| crystal | space group | system | method | V/N [Å3/atom] |
|---|---|---|---|---|
| TaSn3Se8 | P-3m1 | - | r2SCAN+D3(BJ) | 25.2 |
| Ca2MgNi4Al3 | P-4m2 | +1.6% strain applied along the [001] axis | PET-OMAD-S (machine-learned potential) | 17.0 |